## intermetallic Sc8SnBi3 (I4mm, #107)
r²SCAN results
formation energy: -0.67 eV/atom

## gallium(III) telluride (Cc, #9)
OFR2 results
remark: doubtful: it includes the strain energy of another functional's geometry
formation energy: -0.34 eV/atom
measured: Ga2Te3 (α, F-43m): formation enthalpy = -239 kJ/mol

## nickel gallium nitride (Ni6Ga2N) (Fm-3m, #225)
LAK results
remark: doubtful: it includes the strain energy of another functional's geometry
formation energy: -0.14 eV/atom

## strontium palladium germanide (SrPd2Ge2) (I4/mmm, #139)
r²SCAN+rVV10 results
remark: doubtful: it includes the strain energy of another functional's geometry
formation energy: -0.74 eV/atom

## titanium palladium aluminum antimonide (Ti2Pd2AlSb) (I-42d, #122)
MACE-MPA-0 (machine-learned potential) results
formation energy: -0.55 eV/atom

## MgLaPd2Al (P4/nmm)
PBEsol results
formation energy: -0.74 eV/atom

## SrN (C2/m)
r²SCAN+D3(BJ) results
formation energy: -0.71 eV/atom

## GeSbTe3 (R3m, #160), nanosheet, 1L
r²SCAN results
remark: doubtful: it includes the strain energy of another functional's geometry
formation energy: -0.03 eV/atom

## Cu2SiTe3 (Cc)
LDA results
remark: doubtful: it includes the strain energy of another functional's geometry
formation energy: -0.03 eV/atom

## ScTiN (Pnma)
PET-OMAD-S (machine-learned potential) results
formation energy: -1.42 eV/atom

## ordered GaSe0.75S0.25 (Pmc21, #26)
PET-OMat-S+D3(BJ) (machine-learned potential) results
formation energy: -0.59 eV/atom

## ordered Cs2CaCl2I0.5Br1.5 (Amm2, #38)
AM05 results
remark: doubtful: it includes the strain energy of another functional's geometry
formation energy: -2.34 eV/atom

## zirconium titanium tin oxide (Zr4TiSn3O16) (Pmm2, #25)
MACE-MPA-0 (machine-learned potential) results
formation energy: -2.80 eV/atom

## intermetallic CoCuAu4Sn8 (P-1, #2)
r²SCAN results
formation energy: -0.07 eV/atom

## potassium yttrium manganese oxide (KY2MnO5) (Immm, #71)
HSE06 results
formation energy: -2.83 eV/atom

## Mg3HgTe2Se2 (Cmm2)
HSE06 results
formation energy: -0.97 eV/atom

## calcium titanium lead oxide (Ca2Ti3PbO10) (P-1, #2)
r²SCAN results
formation energy: -2.94 eV/atom

## InGeTe3 (R-3, #148)
LDA results
remark: doubtful: it includes the strain energy of another functional's geometry
formation energy: -0.14 eV/atom

## GaZnPdIr2FeTi2 (I212121, #24)
r²SCAN results
formation energy: -0.64 eV/atom

## Y2CoAl (P4/mmm)
OFR2 results
remark: doubtful: it includes the strain energy of another functional's geometry
formation energy: -0.35 eV/atom

## calcium silver bismuth antimonide (Ca4Ag4Bi3Sb) (Pm, #6)
PBEsol results
formation energy: -0.61 eV/atom

## intermetallic NbV2W9 (Immm, #71)
r²SCAN results
formation energy: -0.07 eV/atom

## LiCuIn4As2S4 (Pmn21)
PBEsol results
formation energy: -0.52 eV/atom

## Mg6BiSbN (F-43m)
LAK results
formation energy: -0.27 eV/atom

## intermetallic Ru2CoNi (P-6m2, #187)
r²SCAN results
remark: doubtful: it includes the strain energy of another functional's geometry
formation energy: 0.20 eV/atom

## intermetallic ZrIrSn (Pnma, #62)
PBEsol results
formation energy: -0.64 eV/atom

## intermetallic ScZnIn (P-62m, #189)
HSE06 results
remark: doubtful: it includes the strain energy of another functional's geometry
formation energy: -0.39 eV/atom

## filled skutterudite Fe4YP12
BEEF-vdW results
formation energy: -0.54 eV/atom

## chromium molybdenum arsenide (CrMoAs2) (Pmc21, #26)
r²SCAN+rVV10 results
formation energy: -0.16 eV/atom

## chalcopyrite CdSiAs2 (I-42d)
r²SCAN results
formation energy: -0.21 eV/atom
measured: formation enthalpy = -74.5 kJ/mol

## SnGe4Si (Cm, #8)
GAM results
remark: doubtful: it includes the strain energy of another functional's geometry
formation energy: 0.10 eV/atom

## intermetallic Ti2Co2Cu (P4/mbm, #127)
r²SCAN+rVV10 results
remark: doubtful: it includes the strain energy of another functional's geometry
formation energy: -0.15 eV/atom